{"compound": "NiSr₂Si₂", "space_group": "No. 12", "method": "r²SCAN", "DOS at the Fermi level [per eV per atom]": 0.57}